DFT results

| compound | space group | functional | DOS at the Fermi level [per eV per atom] |
|---|---|---|---|
| Pa3Ir | I-42m, no. 121 | r2SCAN meta-GGA | 1.55 |
| TlAs | Cmcm | r2SCAN meta-GGA | 0.29 |
| AuSbTe | C2/m | r2SCAN meta-GGA | 0.284 |
| AgO | P42/mmc, no. 131 | r2SCAN meta-GGA | 0.423 |
| InSb5 | P-3m1, no. 164 | r²SCAN+rVV10 | 0.496 |
| YRuAsO | P4/nmm | r2SCAN meta-GGA | 0.236 |
| La6YTh | Fm-3m, no. 225 | r2SCAN meta-GGA | 1.75 |
| NaAuTe | P63/mmc, no. 194 | r²SCAN+rVV10 | 0.029 |
| Li9MgB9 | Cm, no. 8 | r2SCAN meta-GGA | 0.15 |
| Ti2Mo3S10 | P3m1 | r2SCAN meta-GGA | 0.11 |
| YCuGe | P63/mmc | r2SCAN meta-GGA | 0.301 |
| LaYb | Pm-3m, no. 221 | r2SCAN meta-GGA | 1.411 |
| Ti2MoSn | Cmcm, no. 63 | r2SCAN meta-GGA | 0.35 |